Computed values

* monoclinic TiMo$_{2}$S$_{8}$ (C2/m): r²SCAN+rVV10 DOS near E$_{F}$ (about ±0.4 eV) 0.440 states/eV per atom